Formula & Symmetry & Case & Theory & Density of states within about 0.4 eV of the Fermi level [states/eV per atom] \\
\hline
Pt6Si5 & No. 11 & -2% uniaxial deformation along [010] & LDA & 0.164 \\